amorphous InGaZnO4 of low density (4.75 g/cm³), In atom (bonded to 6 O; 3.94 Å from the defect) at an O vacancy (charge 0; the missing O was bonded to 3 In; nearest metals In at 1.8 Å, In at 1.9 Å, In at 2.3 Å, Ga at 3.2 Å and Zn at 3.6 Å) by r2SCAN meta-GGA (remark: such values missed their lab check, which had only other elements; a learned potential made the glass) -> QCC C_Q for In-115 247 MHz, asymmetry parameter of the nuclear quadrupole interaction 0.88